First-principles data

| Crystal | Space group | Theory | Volume per atom [Å³ per atom] |
|---|---|---|---|
| rhombohedral InGaAl3As5 | R3m | DFT-r2SCAN | 23.9 |
| LiGaSSe | I212121 | DFT-PBEsol | 21.3 |